wurtzite aluminum nitride (space group P6₃mc), B–B defect pair (B_Al–B_Al), charge -1, spin 1/2, about C1 symmetry, nucleus: N with 1 B at 1.58 Å and 3 Al at 1.91 to 1.92 Å, 1.58 Å from the atom with the most spin by HSE (remark: this charge is never the stable one) -> principal component of A(¹⁴N) with the smallest absolute value 11.2 MHz, intermediate-magnitude principal value of the ¹⁴N hyperfine tensor 11.4 MHz, A(¹⁴N) principal value (largest in magnitude) 17.4 MHz, core-polarization correction to the ¹⁴N Fermi-contact hyperfine coupling -0.92 MHz